With GLLB-SC, we obtain for Ge5SiN8 in F-43m (-3% biaxial strain in the (001) plane) (remark: doubtful) a hole mass (harmonic mean over directions) of 0.739 m_e.

With PBE, we obtain for Pb2HfTiO6 in #14 a hole mass (harmonic mean over directions) of 0.612 m_e.

With rVV10, we obtain for ZnSiSe3 in #8 (at 1.5 GPa) a hole mass (harmonic mean over directions) of 0.492 m_e.

Calculations on TiO2 in #180 with revPBE (remark: doubtful) yield a hole mass (harmonic mean over directions) of 1.696 m_e. In experiments on TiO2 (anatase, I41/amd), the hole mass is 0.8 m_e (298 K).